| Crystal | System | Method | Remark | Result |
|---|---|---|---|---|
| OH-terminated amorphous SiO2 (4.1 OH nm⁻²) | reaction OH* + PhPO3H2 → C6H6O3P* + H2O (PhPO3H2 = phenylphosphonic acid), in-plane cell area 1.45 nm² | rev-vdW-DF2//r²SCAN+rVV10 | r2SCAN+rVV10 missed its lab check on barriers; one patch of a glass that a learned potential made; the slab has a lower form | transition-state energy relative to the adsorbed state 0.83 eV; ΔE‡ relative to the separated reactants -0.75 eV |
| Si(100)-p(2×2) (bare surface, buckled dimers) | reaction Ge2H6 → GeH2(GeH3)* + H*, in-plane cell area 1.18 nm² | optB88-vdW//r²SCAN+rVV10 | r2SCAN+rVV10 missed its lab check on barriers; a lower path may exist | transition-state energy relative to the adsorbed state 0.23 eV; ΔE‡ relative to the separated reactants -0.53 eV |
| Si3N4 (amorphous, surface NH2: 4.3 nm⁻², surface NH: 4.3 nm⁻²) | etch step (*N)2(*NH)Si(NH2) + H2O(g) → (*N)2(*NH)Si(OH) + NH3(g) (H2O replacing NH2), initial d(Si-N) = 1.71, 1.71, 1.81, 1.85 Å at the reacting Si, 1.71 Å bond broken, cell area 1.16 nm² | rev-vdW-DF2//r²SCAN+rVV10 | r2SCAN+rVV10 missed its lab check on barriers; its edge-sharing tetrahedra may be unusually reactive; one patch of a glass that a learned potential made; one site of one small amorphous model; other bonds change too; the surface is metastable, as it has a lower form | ΔE‡ relative to the adsorbed reactants 1.31 eV; saddle-point energy relative to the separated-reactant asymptote 0.87 eV; energy barrier for the reverse reaction, starting from an intermediate 2.27 eV |
| Si0.5Ge0.5(100)-(2×1), with one H on each dimer atom | reaction Si-H* + SiHCl3 → Si-Cl* + SiH2Cl2, 1.22 nm² cell | rev-vdW-DF2//r²SCAN+rVV10 | r2SCAN+rVV10 missed its lab check on barriers; one random arrangement of the alloy | transition-state energy relative to the adsorbed state 1.43 eV; ΔE‡ relative to the separated reactants 1.12 eV |